Computed values

[HSE12s] LuVO4, (001) film, about 8 Å thick (on the ordered crystal's own axes): calculated minimum direct band gap = 4.280 eV
[HSE06] AgF (P63/mmc), (10-10) surface, 7.9 Å film: calculated minimum direct band gap = 1.580 eV [measured: bulk AgF (Fm-3m): smallest direct gap = 4.63 eV (single crystal, direct transition at zone centre)]
[HSE06] Be2Zn3Se5 (R3m): calculated minimum direct band gap = 2.962 eV
[HSE06] InGa4As4Sb (Cm), (010) surface, 6.2 Å film: calculated minimum direct band gap = 1.190 eV
[HSE06] Fr2HgF2Cl2 (I4/mmm), (100) surface, 7.4 Å film: calculated minimum direct band gap = 3.976 eV
[HISS+SOC] Al4 As2 Ga1 Sb3(010) surface (Cm), 4.2 Å thick film: calculated minimum direct band gap = 2.340 eV
[r²SCAN+D3(BJ)] MgS (P63mc): calculated minimum direct band gap = 4.158 eV
[PBEsol] C3 Si2 Ti1 (P3m1): calculated minimum direct band gap = 1.228 eV
[PBEsol+D3(BJ)] AgCuAl2Te4 (I-42m), (100) surface, 15.2 Å film: calculated minimum direct band gap = 0.568 eV
[r2SCAN] Li1 O1 Rb1(100) surface (Pnma), 9.7 Å thick film: calculated minimum direct band gap = 1.422 eV
[LDA] MgPb2SSe2 (Imm2), (010) surface, 5.9 Å film: calculated minimum direct band gap = 1.543 eV
[BLYP] As2 Ba1 Ca1 Cd1 (Cmc21): calculated minimum direct band gap = 0.802 eV
[HSE06] As1 Hg1 P1(11-20) surface (R3m), 5.1 Å thick film: calculated minimum direct band gap = 1.707 eV
[MS1] Bi1 Fr1 Pb1 (Imm2): calculated minimum direct band gap = 0.667 eV
[r2SCAN] CdC4N2H4Cl2(100) surface (C2/m), 11.5 Å thick film: calculated minimum direct band gap = 2.940 eV
[HISS] As1 Ca1 Zn1(010) surface (C2/m), 12.6 Å thick film: calculated minimum direct band gap = 1.228 eV
[HSE12] Ga1 H1 Si1 Sr1(11-20) surface (P3m1), 4.2 Å thick film: calculated minimum direct band gap = 1.805 eV
[HISS] CdZn3Te4 (R3m), (11-20) surface, 10.9 Å film: calculated minimum direct band gap = 2.716 eV
[MVS] ZnS2C2O6F6 (R-3), sheet, 2 layers: calculated minimum direct band gap = 7.313 eV
[LDA] Ba1 Sr1 Te2(110) surface (P4/mmm), 17.0 Å thick film: calculated minimum direct band gap = 1.609 eV
[TASK] Ga2Se3 (C2/m), sheet, 2 layers: calculated minimum direct band gap = 2.258 eV [measured: bulk Ga2Se3 (α, sphalerite, F-43m): smallest direct gap = 2.1 eV]
[evGW0@r²SCAN] Al1 Ga1 Se3 (Cmc21): calculated minimum direct band gap = 3.222 eV
[HSE06] O6 Pb1 Ra1 Te1(11-20) surface (P312), 11.0 Å thick film: calculated minimum direct band gap = 3.193 eV
[GW (G₀W₀@PBEsol)] tetragonal sodium alanate(101) surface, 13.5 Å thick film (remark: doubtful): calculated minimum direct band gap = 7.156 eV
[mBEEF] SrWO4 (Cmc21), (110) surface, 11.2 Å film (remark: doubtful: the cells may differ in a second way, such as a distortion that only some of them made, so their differences needn't come from the stated change): calculated minimum direct band gap = 3.637 eV
[HSE06] Cs2 Sb1 Tl1 (Imm2): calculated minimum direct band gap = 0.927 eV
[HSE06] S2 Sn1 Sr1(110) surface (P21/m), 8.8 Å thick film: calculated minimum direct band gap = 1.431 eV
[HSE06] SrS3 (Aea2), (010) surface, 16.1 Å film: calculated minimum direct band gap = 2.274 eV
[HSEsol] F3 Sn1(001) surface (Fm-3m), 8.7 Å thick film: calculated minimum direct band gap = 5.393 eV
[HSE06] SrCuAs, (11-20) film, about 8 Å thick (on the ordered crystal's own axes): calculated minimum direct band gap = 0.908 eV
[HISS] F1 Lu1 O3 Se1 (P21/m): calculated minimum direct band gap = 6.305 eV
[HSE06@PBE] As5 Ga6 P1(010) surface (Cm), 17.9 Å thick film: calculated minimum direct band gap = 1.715 eV